scandium hafnium niobium nitride Sc3Hf3NbN8 (#166); r²SCAN; density of states at the Fermi energy including spin-orbit interaction: 0.16 per eV per atom; cohesive energy per atom with spin-orbit coupling (SOC): 6.87 eV atom⁻¹
Heusler NdCu2In; r²SCAN; ΔE_f: -0.33 eV atom⁻¹
cesium beryllium oxide Cs2Be2O3 (#14); r²SCAN; energy separation ΔE to the next valence band: 0.00 eV
bismuth chromium oxide BiCrO3 (#167); r2SCAN+U; effective mass of electrons: 0.45 m_e
Sr-Cu-Al compound Sr4Cu3Al (#25); r²SCAN; plasma frequency ω_p: 3.51 eV; root mean square (RMS) electron velocity on the Fermi surface: 4.32 ×10⁵ m/s; ρ_0 × λ: 19.1 ×10⁻¹⁶ Ω m²; ħω_p,min: 2.02 eV; largest intraband plasma frequency: 4.41 eV; electrical resistivity times electron mean free path (ρ·λ) for transport along the best axis: 12.7 ×10⁻¹⁶ Ω m²
thallium uranium oxide Tl2U2O7 (#12); r2SCAN with spin–orbit coupling; VB spin splitting: 0.00 meV; valence-band spin-splitting strength α_v: 0.00 eV Å; magnitude of the conduction-band spin splitting: 0.00 meV; spin-splitting strength α in the conduction band: 0.00 eV Å
Al4SbAs3 (#215); GW (G0W0 from r2SCAN); computed smallest valence-to-conduction band separation at the same k-point: 1.70 eV; quasiparticle weight at the valence band maximum: 0.78; Z factor at the conduction band edge: 0.79; computed electronic band gap E_g with SOC included: 1.57 eV; computed lowest direct energy gap with spin–orbit effects: 1.57 eV
Tc-Al compound TcAl4 (#8); r²SCAN; worst-axis resistivity scaling figure of merit ρ_0 × λ: 45.8 ×10⁻¹⁶ Ω m²
CuCr4S8 (F-43m); r²SCAN; bulk modulus K: 70 GPa
K3Ca(CO3)(PO4) (#11); r²SCAN; distance between the nearest carbon and oxygen atoms: 1.28 Å; distance between the nearest phosphorus and oxygen atoms: 1.54 Å; distance between the nearest calcium and oxygen atoms: 2.26 Å; distance between the nearest potassium and oxygen atoms: 2.68 Å
VRh3Zn2 (P4/mmm); r²SCAN (remark: metallic, and in good metals electrons carry most of the heat); ratio of bulk modulus to shear modulus: 2.50; speed of sound (longitudinal): 5.64 km s⁻¹; transverse speed of sound: 2.88 km s⁻¹; average elastic wave velocity v_m: 3.22 km s⁻¹; T_D: 404 K; amorphous limit of the lattice thermal conductivity: 1.1 W/m·K
Ca-Rh-In compound Ca2Rh2In3 (#12); r²SCAN; atomic volume: 22.2 Å³/atom
cerium bismuth iodide Ce2BiI2 (#166); r2SCAN+rVV10; density of states at the Fermi energy including spin-orbit interaction: 0.83 per eV per atom
rubidium calcium nickel bromide Rb2CaNiBr6 (#225); r2SCAN+U+rVV10; computed VBM–CBM gap: 2.54 eV
MgNiGe2O6 (#14); r2SCAN+U; ΔE_f: -2.04 eV atom⁻¹
MgCu5Ga2 (P4/mmm); r²SCAN; unscreened intraband plasma energy: 8.12 eV; smallest eigenvalue of the unscreened plasma frequency tensor: 7.73 eV; position of the lowest plasmon resonance: 14.16 eV; quasi-static Q_LSPR (−ε_1/ε_2) at 633 nm: 0.49; α_s (opaque sample): 26 %; T_vis of a 10 nm film: 40 %
cesium sodium zinc arsenide Cs2Na2ZnAs2 (#166); r2SCAN+rVV10; average Cs Bader charge: 0.67 e; average Na Bader charge: 0.81 e; average Zn Bader charge: 0.00 e; average As Bader charge: -1.48 e
barium platinum oxide BaPt2O4 (#88); r²SCAN; worst-axis resistivity scaling figure of merit ρ_0 × λ: 34.6 ×10⁻¹⁶ Ω m²
C23H16O (#2); r2SCAN+rVV10; atomic volume: 9.4 Å³/atom
Hf-Mn compound Hf4Mn (#87); r²SCAN; shear modulus G: 46.4 GPa; Young's modulus of elasticity: 123 GPa; lateral contraction ratio ν: 0.33; density: 13 g/cm3; bulk modulus: 119 GPa; elastic anisotropy index Aᵁ: 2.3
Ti-Mo-Rh compound Ti3MoRh (#63); r²SCAN; worst-axis resistivity scaling figure of merit ρ_0 × λ: 37.9 ×10⁻¹⁶ Ω m²
Ca-Mg-Zn compound CaMg2Zn (#63); r²SCAN; worst-axis resistivity scaling figure of merit ρ_0 × λ: 17.1 ×10⁻¹⁶ Ω m²
FeNi6Rh2 (C2/m); r²SCAN; ΔE_f: -0.04 eV atom⁻¹
Ti-Nb-Ir compound TiNb14Ir (#65); r²SCAN; magnetic moment: 0.08 μB per atom